DFT results

At the DFT-PBE level, CdNi2Ru in Fm-3m, cubic shows a volume of 13.9 A^3/atom.

At the PBE+D3(BJ) level, MoSnSe2Te2 in P-6m2, hexagonal shows a volume of 24.0 A^3/atom.

According to r2SCAN+rVV10, WSnO5 in I4mm, tetragonal has a volume of 18.5 A^3/atom.

According to DFT-PBEsol, SnZrSr2O6 in P4/mmm, tetragonal (at 2.5 gigapascals) has a volume of 13.6 A^3/atom.

According to DFT-PBE, RbTe2O6 in Fd-3m, cubic has a volume of 16.2 A^3/atom.

According to SevenNet-0 (machine-learned potential), Zr2ScKO6 in Amm2, orthorhombic has a volume of 14.6 A^3/atom.

At the GFN1-xTB (tight binding) level, TaSi5C6 in P3m1, trigonal (under biaxial strain of +3% in the (0001) plane) shows a volume of 12.3 A^3/atom.

According to DFT-r2SCAN, Al2In2AsSb3 in Imm2, orthorhombic (at 1 gigapascals) has a volume of 24.5 A^3/atom.